Compound & Symmetry & Case & Method & Remark & Result \\
\hline
In2GeTe4 & I-4 & (101) surface & r2SCAN & may be polar & surface energy 0.24 J/m2 \\
Al$_{2}$Ga$_{4}$O$_{9}$ & #12 & - & HSE06 & - & calculated least direct gap 4.83 eV; calculated band gap with spin-orbit coupling 4.79 eV; density 5.24 g/cm³; energy above competing phases 2 meV/atom \\
WHfN$_{2}$ & #62 & - & r2SCAN & - & bulk modulus 320 GPa \\
Ta$_{6}$CN & #163 & - & r2SCAN & - & magnetic moment 0.00 μB/atom \\
PrKO$_{2}$ & #166 & - & r2SCAN & - & density 4.84 g/cm³; energy above competing phases -118 meV/atom \\
WMnYRbO$_{6}$ & #4 & - & r2SCAN+U+rVV10 & - & shear modulus 36 GPa; Young's modulus 93 GPa \\
W$_{3}$B$_{2}$ & #70 & - & r2SCAN & - & magnetic moment 0.00 μB/atom \\
GaCsH$_{3}$ & #12 & - & r2SCAN & - & magnetic moment 0.00 μB/atom \\
PtTi$_{3}$ & #223 & (221) slab & r2SCAN+rVV10 & - & surface energy 2.54 J/m2 \\
Zr2Mn3Ni4 & C2/m & - & r2SCAN & - & bulk modulus 136 GPa \\
ordered CdSe$_{0.8}$S$_{0.2}$ & #119 & - & r2SCAN & - & magnetic moment 0.00 μB/atom \\
MoHgTe$_{2}$ & #160 & - & r2SCAN & - & calculated band gap 1.17 eV \\
ordered Mg$_{0.25}$Hg$_{0.5}$Zn$_{0.25}$Te & #82 & - & r2SCAN+rVV10 & - & calculated band gap 0.91 eV \\
Zn$_{3}$Pd$_{2}$Ba$_{3}$ & #63 & - & PBEsol & - & shear modulus 13 GPa; Young's modulus 36 GPa \\
HfCu$_{2}$Ba$_{2}$Se$_{5}$ & #12 & (10$\bar{1}$) slab & r2SCAN & - & ionization potential 4.67 eV \\
ZrNa$_{2}$O$_{3}$ & #12 & - & HSE06 & - & calculated least direct gap 6.13 eV; calculated band gap with spin-orbit coupling 6.10 eV \\
Zr$_{10}$Si$_{3}$Sb$_{3}$ & #189 & - & revTPSS & - & volume 20.5 Å³/atom \\
Ti$_{3}$ZnN$_{2}$ & #194 & - & r2SCAN & - & magnetic moment 0.00 μB/atom \\
LuCl$_{3}$ & #194 & - & an optimally tuned hybrid with spin-orbit coupling & - & calculated band gap 6.91 eV \\
Co$_{2}$P$_{2}$O$_{7}$ & #14 & - & HSE06 & - & formation energy -2.11 eV/atom \\
GaZnAgTe$_{3}$ & #122 & (110) slab & r2SCAN & - & surface energy 0.28 J/m2 \\
Au$_{2}$Pt$_{3}$Ba & #191 & - & r2SCAN & - & density 15.21 g/cm³; energy above competing phases 3 meV/atom; cohesive energy 4.88 eV/atom; states at Fermi level 0.61 per eV per atom \\
Ba2YNbO6 & Fm-3m & - & r2SCAN & - & magnetic moment 0.00 μB/atom \\
1T-ZrS$_{2}$ & - & (0001) slab, sites: 1 & the study of adsorption in the RPA (on RPBE's orbitals and r2SCAN+rVV10's structures) & - & adsorption energy of H in the RPA 0.95 eV \\